[PBE] Hf2PtS5Se, isolated sheet: calculated Eg^dir = 1.196 eV